r2SCAN + SOC predicts that Cr2PdC (space group R3m) has a magnetocrystalline anisotropy energy per unit volume of -0.66 MJ/m³ and a MAE of -0.098 meV per magnetic atom.